DFT results

compound & symmetry & functional & theoretical band gap [eV] \\
\hline
Ag5F13Hf2 & No. 2 & HSE & 3.4 \\
Cs2GeMgSe2Te2 & No. 113 & DD-r2SCANH with spin-orbit coupling & 2.4 \\
MgS & Pnma & r²SCAN & 3.9 \\
B2Co5Si & No. 140 & r²SCAN & 0.0 \\
Na2PbS2 & C2/c & DD-r2SCANH with spin-orbit coupling & 2.9 \\
ordered Cs1.5K0.5LiPO4 & No. 11 & r²SCAN & 5.3 \\
GeIn2MgSb4 & No. 121 & HSE & 0.7 \\
Al3Cu2PdRhZn & No. 99 & r²SCAN & 0.0 \\
O6PtTeZn & No. 149 & r²SCAN & 1.9 \\
ordered Cd0.25Zn0.75SnN2 & No. 81 & HSE & 1.0 \\
Gd5Ru2O12 & C2/m & HSE & 2.1 \\
Ba4MgZnTe2O12 & R-3m & HSE & 3.3 \\
Cs3Cu3O8Sb2 & No. 166 & HSE & 2.9 \\
Ba2ZnGaAsO3 & P4/nmm & HSE06+D3 & 0.8 \\
AsFrS3 & No. 71 & HSE & 2.5 \\
B2BiGaO6 & No. 167 & HSE & 5.3 \\